First-principles data

A (001) slab of Ta2WSi6 (space group C222) (13.1-Å-thick slab) was studied in PBE, where its density of states within about 0.2 eV of the Fermi level equals 0.583 states/eV per atom.

ZrSeTe (space group P-6m2) was studied in rev-vdW-DF2, where its lattice constant a equals 3.781 Å and its lattice constant c equals 13.41 Å.

A (0001) slab of WMo3 (space group R-3m) (5.5-Å-thick slab) was studied in r2SCAN (remark: doubtful: it includes the strain energy of another functional's geometry), where its surface energy equals 3.39 J/m².

Within PBEsol, W3Mo2Si10 (space group C2/m) is found to have a volume of 13.4 Å³ per atom.

Within PBEsol, a neutral Mn vacancy in InMnO3 (space group P63/mmc) (30-atom cell) (remark: not the ground state) is found to have a density of states within about 0.4 eV of the Fermi level of 0.123 states/eV per atom, a spin polarisation near the Fermi level of 69.34 %, a net spin moment of the cell of 17 μB and a largest spin moment on one atom of 3.367 μB.

Within r2SCAN+D3(BJ), neutral antisite Si on the Ge sublattice in Ge3Si3N8 (space group P-6) (vs. pure elements, 28 atoms/cell) (remark: doubtful: it includes the strain energy of another functional's geometry) is found to have a formation energy of -2.47 eV.

Within PET-OMat-S (machine-learned potential), neutral antisite Hf on the Zr sublattice in Hf2ZrCN2 (space group P3m1) (vs. pure elements, 24 atoms/cell) is found to have a formation energy of -0.04 eV.

Within SCAN, aurostibite (AuSb2) is found to have a density of states within about 0.4 eV of the Fermi level of 0.422 states/eV per atom.

A (11-20) slab of Pb5S4Se (space group R-3m) (8.4-Å-thick slab) was studied in r2SCAN, where its ionization potential equals 4.78 eV.

Within r2SCAN, a neutral C vacancy in tetragonal SrC2 (space group I4/mmm) (48-atom cell) (remark: doubtful) is found to have a net spin moment of the cell of 2.054 μB and a largest spin moment on one atom of 1.646 μB.

Within PBE, NaSbSe2 (space group Fd-3m) is found to have a volume of 26.3 Å³ per atom.

A (11-20) slab of ZrNbCN (space group P3m1) (9.4-Å-thick slab) was studied in PBEsol, where its surface energy equals 3.25 J/m².

Within PBEsol, neutral antisite Ta on the Cr sublattice in TaMo2CrN4 (space group P3m1) (32-site supercell) (remark: doubtful) is found to have a mean outward shift of the defect site's first shell of neighbours of 0.053 Å and a largest shift of a host atom of 0.103 Å.

Within PBEsol, the (110) surface of TiMoN (space group Imma) (5.9 Å film) is found to have a work function of 3.52 eV.

A (100) slab of Ge5C (space group Imm2) (5.7-Å-thick slab) was studied in PBE, where its density of states within about 0.2 eV of the Fermi level equals 0.406 states/eV per atom.

TiSO (space group Cmmm) was studied in SevenNet-l3i5 (machine-learned potential), where its formation energy equals -1.94 eV per atom.